Within PBEsol on HSE06 geometries, the tin–vacancy pair in diamond (C) (charge 0, spin 1, about D3d symmetry, nucleus: C with 4 C at 1.51 to 1.55 Å, 1.51 Å from the atom with the most spin, mean of 6 alike) is found to have an isotropic HFCC for ¹³C of -3.48 MHz, a ¹³C anisotropic hyperfine parameter b (A∥ = a + 2b) of 0.47 MHz and an atomic spin population (Voronoi partitioning) of 0.002 electrons.
Within DD-PBE0 on HSE06 geometries, Cl on C's site next to N on C's site in 4H-SiC (space group P63mc) (4H polytype, charge +1, spin 1/2, on the hexagonal site of C and the hexagonal site of C, about C1 symmetry, nucleus: C with 4 Si at 1.87 to 1.90 Å, 4.41 Å from the atom with the most spin) is found to have an isotropic HFCC for ¹³C of 23.3 MHz, a ¹³C anisotropic hyperfine parameter b (A∥ = a + 2b) of 1.39 MHz and an atomic spin population (Voronoi partitioning) of 0.015 electrons.
Within r2SCAN on HSE06 geometries, carbon at the oxygen position next to an interstitial lithium atom in monoclinic HfO2 (charge 0, spin 1/2, on the O site with 4 Hf at a mean 2.20 Å, about C1 symmetry, nucleus: C with 1 Li at 2.09 Å and 4 Hf at 2.17 to 2.31 Å, part of the defect and with the most spin) (remark: in a test radical the isotropic part was over 25% off the all-electron value) is found to have an isotropic HFCC for ¹³C of 81.3 MHz and a ¹³C anisotropic hyperfine parameter b (A∥ = a + 2b) of 59.6 MHz.
Within r2SCAN on HSE06 geometries, carbon at the oxygen position next to sulfur at the oxygen position in monoclinic Ga2O3 (charge +1, spin 1/2, on the O site with 3 Ga at a mean 1.91 Å and the O site with 3 Ga at a mean 1.91 Å, about C1 symmetry, nucleus: C with 1 S at 1.75 Å and 2 Ga at 1.94 to 2.02 Å, part of the defect and with the most spin) (remark: this charge is never the stable one; in a test radical the isotropic part was over 25% off the all-electron value) is found to have an isotropic HFCC for ¹³C of 142 MHz and a ¹³C anisotropic hyperfine parameter b (A∥ = a + 2b) of 62.1 MHz.
Within PBEsol on HSE06 geometries, carbon at the oxygen position next to silicon at the zirconium position in monoclinic ZrO2 (charge -1, spin 1/2, on the O site with 4 Zr at a mean 2.21 Å, about C1 symmetry, nucleus: C with 1 Si at 1.86 Å and 3 Zr at 2.35 to 2.57 Å, part of the defect and with the most spin) (remark: this charge is never the stable one) is found to have an isotropic HFCC for ¹³C of 46.8 MHz, a ¹³C anisotropic hyperfine parameter b (A∥ = a + 2b) of 54.1 MHz and an atomic spin population (Voronoi partitioning) of 0.663 electrons.